Computed values

Crystal; Symmetry; Method; Electronic density of states near the Fermi level (within about 0.4 eV) [states/eV per atom]; Spin polarisation in the vicinity of the Fermi level [%]; Maximum spin magnetic moment on a single atom [μB]
TiVO4; I41md; DFT (PBEsol); 0.338; 79.45; 0.943